selenium dioxide (space group #40) by r2SCAN+rVV10 → shear modulus 17 GPa, Young's modulus 43 GPa
Tl2GdInTe4 (space group #121) by r2SCAN+rVV10 (remark: the magnetic order is undecided) → net moment 0.88 μB per atom